AgPt₃ (P4/mmm) by r2SCAN meta-GGA => Drude plasma frequency 5.65 eV, root-mean-square Fermi velocity 4.54 ×10⁵ m/s, ρ·λ 8.85 ×10⁻¹⁶ Ω m², plasma frequency along the direction where it is lowest 3.61 eV, maximum plasma frequency 6.43 eV, ρ0λ along the best axis 6.73 ×10⁻¹⁶ Ω m²
SnIrCoZr (F4̄3m) by r2SCAN meta-GGA => Drude plasma frequency 0.30 eV, root-mean-square Fermi velocity 1.62 ×10⁵ m/s, ρ·λ 985 ×10⁻¹⁶ Ω m², current spin polarization 100 %
Ni6In2C (Fm-3m) by r2SCAN meta-GGA => Drude plasma frequency 4.03 eV, root-mean-square Fermi velocity 3.04 ×10⁵ m/s, ρ·λ 10.3 ×10⁻¹⁶ Ω m²
Ni3Cu2Ge (Cmmm) by r2SCAN meta-GGA => Drude plasma frequency 4.94 eV, root-mean-square Fermi velocity 5.54 ×10⁵ m/s, ρ·λ 11.7 ×10⁻¹⁶ Ω m², plasma frequency along the direction where it is lowest 3.71 eV, maximum plasma frequency 6.36 eV, ρ0λ along the best axis 7.28 ×10⁻¹⁶ Ω m²
FeTiGe (P6̄2m) by r2SCAN meta-GGA => Drude plasma frequency 2.10 eV, root-mean-square Fermi velocity 2.13 ×10⁵ m/s, ρ·λ 25.6 ×10⁻¹⁶ Ω m², plasma frequency along the direction where it is lowest 1.71 eV, maximum plasma frequency 2.71 eV, ρ0λ along the best axis 16.6 ×10⁻¹⁶ Ω m²
Sr2ScPd4Sb3 (P-4m2) by r2SCAN meta-GGA => Drude plasma frequency 3.14 eV, root-mean-square Fermi velocity 3.71 ×10⁵ m/s, ρ·λ 19.8 ×10⁻¹⁶ Ω m², plasma frequency along the direction where it is lowest 2.56 eV, maximum plasma frequency 3.39 eV, ρ0λ along the best axis 17.2 ×10⁻¹⁶ Ω m²
GaCu₂Ba₅ (I4/mcm) by r2SCAN meta-GGA => Drude plasma frequency 1.76 eV, root-mean-square Fermi velocity 2.39 ×10⁵ m/s, ρ·λ 40.4 ×10⁻¹⁶ Ω m², plasma frequency along the direction where it is lowest 1.65 eV, maximum plasma frequency 1.82 eV, ρ0λ along the best axis 37.8 ×10⁻¹⁶ Ω m²
ZnNi₉Ti₂ (P4/mmm) by r2SCAN meta-GGA => Drude plasma frequency 2.56 eV, root-mean-square Fermi velocity 2.41 ×10⁵ m/s, ρ·λ 23.7 ×10⁻¹⁶ Ω m², plasma frequency along the direction where it is lowest 2.19 eV, maximum plasma frequency 2.73 eV, ρ0λ along the best axis 20.0 ×10⁻¹⁶ Ω m²
HfAgB (Cmcm) by r2SCAN meta-GGA => Drude plasma frequency 4.22 eV, root-mean-square Fermi velocity 6.10 ×10⁵ m/s, ρ·λ 17.6 ×10⁻¹⁶ Ω m², plasma frequency along the direction where it is lowest 2.19 eV, maximum plasma frequency 5.27 eV, ρ0λ along the best axis 10.9 ×10⁻¹⁶ Ω m²
SnSc₆Si₂Se₃ (C2/m) by r2SCAN meta-GGA => Drude plasma frequency 2.38 eV, root-mean-square Fermi velocity 4.52 ×10⁵ m/s, ρ·λ 43.6 ×10⁻¹⁶ Ω m², plasma frequency along the direction where it is lowest 2.04 eV, maximum plasma frequency 2.72 eV, ρ0λ along the best axis 37.4 ×10⁻¹⁶ Ω m²
Sc₂Si (Pnma) by r2SCAN meta-GGA => Drude plasma frequency 1.78 eV, root-mean-square Fermi velocity 2.35 ×10⁵ m/s, ρ·λ 39.8 ×10⁻¹⁶ Ω m², plasma frequency along the direction where it is lowest 1.26 eV, maximum plasma frequency 2.24 eV, ρ0λ along the best axis 27.8 ×10⁻¹⁶ Ω m²
Mo₅Ge₃ (I4/mcm) by r2SCAN meta-GGA => Drude plasma frequency 3.11 eV, root-mean-square Fermi velocity 3.21 ×10⁵ m/s, ρ·λ 17.3 ×10⁻¹⁶ Ω m², plasma frequency along the direction where it is lowest 2.98 eV, maximum plasma frequency 3.34 eV, ρ0λ along the best axis 14.7 ×10⁻¹⁶ Ω m²
TaMo7 (Cmmm) by r2SCAN meta-GGA => Drude plasma frequency 7.70 eV, root-mean-square Fermi velocity 8.65 ×10⁵ m/s, ρ·λ 7.54 ×10⁻¹⁶ Ω m², plasma frequency along the direction where it is lowest 7.60 eV, maximum plasma frequency 7.77 eV, ρ0λ along the best axis 7.42 ×10⁻¹⁶ Ω m²
IrCuAgO₄ (Imma) by r2SCAN+U => Drude plasma frequency 1.70 eV, root-mean-square Fermi velocity 2.01 ×10⁵ m/s, ρ·λ 37.5 ×10⁻¹⁶ Ω m², plasma frequency along the direction where it is lowest 1.25 eV, maximum plasma frequency 2.08 eV, ρ0λ along the best axis 24.5 ×10⁻¹⁶ Ω m²
Ga₅Au₃Ca₂ (Cmc2₁) by r2SCAN meta-GGA => Drude plasma frequency 4.34 eV, root-mean-square Fermi velocity 6.56 ×10⁵ m/s, ρ·λ 17.9 ×10⁻¹⁶ Ω m², plasma frequency along the direction where it is lowest 3.04 eV, maximum plasma frequency 5.25 eV, ρ0λ along the best axis 12.3 ×10⁻¹⁶ Ω m²
MgLaSi (P4/nmm) by r2SCAN meta-GGA => Drude plasma frequency 2.08 eV, root-mean-square Fermi velocity 3.79 ×10⁵ m/s, ρ·λ 46.1 ×10⁻¹⁶ Ω m², plasma frequency along the direction where it is lowest 1.75 eV, maximum plasma frequency 2.22 eV, ρ0λ along the best axis 40.2 ×10⁻¹⁶ Ω m²